{"formula": "TaVO5", "sg": "P21/m", "case": "at 6 GPa", "xc": "r2SCAN meta-GGA", "longest V–X distance (X = first-shell neighbor) [Å]": 1.980, "volumetric change [%]": -3.246}
{"formula": "AuAg3In", "sg": "R3m", "xc": "DFT (PBEsol)", "atomic volume [A^3/atom]": 17.9}
{"formula": "Ag5AuSn2", "sg": "Pm", "case": "on the lattice of Ag5CuSn2", "xc": "DFT (PBEsol)", "calculated E_gap [eV]": 0.00}
{"formula": "IGZO", "sg": "R3m", "xc": "DFT (PBEsol)", "remark": "without LO-TO splitting", "ω_max(Γ) [1/cm]": 625}